Simulation summary

According to r2SCANh, LaScSe3 (space group Pnma, No. 62) has an E_form of -2.2 eV/atom.
According to r2SCAN+rVV10, RhPtAg2Cd4 (space group P4/mmm, No. 123) has an E_form of -0.2 eV/atom.
According to r2SCAN+U, Li2MnSiO4 (space group I-4, No. 82) has an E_form of -2.6 eV/atom.
At the DFT-PBE level, Ge(TeO3)2 (space group P21/c, No. 14) shows an E_form of -1.2 eV/atom.
At the r2SCAN+rVV10 level, RhTeCl (space group P-3m1, No. 164) shows an E_form of -0.7 eV/atom.
According to DFT-PBE, Ti3Pd4Sb4 (space group P-43m, No. 215) has an E_form of -0.6 eV/atom.
At the r2SCAN+rVV10 level, Cu2PtCl6 (space group R-3, No. 148) shows an E_form of -0.7 eV/atom.
According to DFT-r2SCAN, FeCoIrGa (space group F-43m, No. 216) has an E_form of -0.4 eV/atom.
According to r2SCAN+U, V7O8 (space group I-42m, No. 121) has an E_form of -2.2 eV/atom.
At the r2SCAN+U level, Fe3TiO6 (space group Cm, No. 8) shows an E_form of -2.1 eV/atom.
According to DFT-r2SCAN, calcite-type AlBO3 has an E_form of -3.0 eV/atom.
According to r2SCAN+D4, (C3N3Cl3)(CCl4)3 (space group R3m) has an E_form of -0.2 eV/atom.